- reaction Mo(CH2CHCH2)Cp(CO)2* → Mo(CH2CHCH2)(CO)2* + (Cp)* on Mo(110) precovered with 11.4 H per nm², surface cell area 1.75 nm²: harmonic transition-state theory on rev-vdW-DF2 (remark: this method missed its lab check on clean surfaces' barriers; a lower path may have been missed; only an estimate, as no saddle converged; may be too fast, as any rise to the separated fragments isn't counted; DFT didn't follow the whole path) decadic logarithm of the reactive sticking coefficient at 300 °C in the absence of blocking by the layer -7.1
- reaction Ru(acac)2(CO)2* → Ru(CH3C(O)CHC(CH2)O)(acac)(CO)2* + H* on Ru(0001) precovered with 12.6 Si per nm², 1.59 nm² cell, acac: acetylacetonate: harmonic transition-state theory on optB88-vdW//rev-vdW-DF2 (remark: the same calculation in rev-vdW-DF2 missed its lab check on clean surfaces' barriers; the layer has a lower arrangement that the search missed; the barrier may be far too high, as the path may not begin at the reactant's lowest pose; the surface itself rearranges; the layer rearranges into a lower form than its reference; the search may have missed a lower arrangement of the layer; only an estimate, as no saddle converged; may be too fast, as any rise to the separated fragments isn't counted) log10 of the reactive sticking probability at 300 °C -4.7